Calculated properties

Cl⁻ formation from gaseous SbH2Cl by electron-induced ion-pair dissociation, leaving SbH2⁺ / ωB97M-V//ωB97X-D3(BJ) (remark: not checked against measurements) / reaction threshold energy from thermochemistry at 0 K: 8.25 eV
gas-phase dissociative ionization e⁻ + MoMeF3 → MoMeF2⁺ + F + 2 e⁻ / CCSD(T)//ωB97X-D3(BJ) (remark: not checked against measurements) / reaction threshold energy from thermochemistry at 0 K: 13.54 eV
dissociative attachment process e + CoOF2 → O⁻ + CoF2 in the gas phase / PBE0-D3(BJ)//ωB97X-D3(BJ) (remark: not checked against measurements) / reaction threshold energy from thermochemistry at 0 K: 0.31 eV
gas-phase dissociative ionization e⁻ + Si(NMe2)(OMe)3 → Si(NMe2)(OMe)2 + OCH3⁺ (rearranged) + 2 e⁻ / r²SCAN-D4//ωB97X-D3(BJ) (remark: not checked against measurements) / reaction threshold energy from thermochemistry at 0 K: 12.32 eV
the gas-phase dissociative electron attachment e⁻ + SiMeCl3 → SiCl3 + CH3⁻ / ωB97M-V//ωB97X-D3(BJ) (remark: not checked against measurements) / reaction threshold energy from thermochemistry at 0 K: 4.03 eV
gas-phase dissociative electron attachment e⁻ + MgH(OEt) → MgH⁻ + OEt / B2GP-PLYP-D3(BJ)//ωB97X-D3(BJ) (remark: not checked against measurements; a structure keeps a stray imaginary mode) / reaction threshold energy from thermochemistry at 0 K: 3.46 eV
Cl⁻ formation from gaseous CHClBr by electron-induced ion-pair dissociation, leaving CHBr⁺ / r²SCAN-D4//ωB97X-D3(BJ) (remark: not checked against measurements) / reaction threshold energy from thermochemistry at 0 K: 9.16 eV
the gas-phase ion-pair formation e⁻ + BMe2F → BMeF⁺ + CH3⁻ + e⁻ / PBE0-D3(BJ)//ωB97X-D3(BJ) (remark: not checked against measurements) / reaction threshold energy from thermochemistry at 0 K: 11.48 eV